Calculated properties

## CrSb, (10$\bar{1}$0) surface slab, thickness ≈ 10 Å, Ge substituted for the outermost Sb
DFT (PBE) results
mean nearest-neighbor separation: 2.623 Å
thickness between the outermost atoms: 8.086 Å
d$_{NN}$ between a substituted site and the rest of the film: 2.531 Å

## VW$_{2}$Si$_{6}$(010) slab (C2/m), 4.5 Å slab
DFT (PBEsol) results
mean nearest-neighbor separation: 2.504 Å
slab thickness between the outermost nuclei: 2.689 Å
separation of the closest pair of atoms: 2.488 Å

## LiBiO3 (R-3c), (11-20) surface, 5.5 Å film
DFT (PBE) results
mean nearest-neighbor separation: 2.001 Å
slab thickness between the outermost nuclei: 4.735 Å
separation of the closest pair of atoms: 1.935 Å

## AlTaO$_{4}$(001) slab (P2/c), 4.9 Å slab
r2SCAN meta-GGA results
mean nearest-neighbor separation: 1.830 Å
slab thickness between the outermost nuclei: 4.032 Å
separation of the closest pair of atoms: 1.811 Å

## PdSi(001) slab (P2$_{1}$3), 4.8 Å slab
DFT (PBEsol) results
mean nearest-neighbor separation: 2.460 Å
slab thickness between the outermost nuclei: 3.000 Å
separation of the closest pair of atoms: 2.436 Å

## KI, (001) film, about 10 Å thick, with Cs for the outermost K
DFT (PBEsol) results
mean nearest-neighbor separation: 3.502 Å
thickness between the outermost atoms: 7.607 Å
d$_{NN}$ between a substituted site and the rest of the film: 3.509 Å

## ZrTiSi$_{2}$(100) slab (Pmn2$_{1}$), 5.6 Å slab
DFT (PBE) results
mean nearest-neighbor separation: 2.502 Å
slab thickness between the outermost nuclei: 3.919 Å
separation of the closest pair of atoms: 2.396 Å

## In2O3 (Pbcn), (010) surface, 8.3 Å film
r2SCAN meta-GGA results
mean nearest-neighbor separation: 2.102 Å
slab thickness between the outermost nuclei: 7.702 Å
separation of the closest pair of atoms: 2.012 Å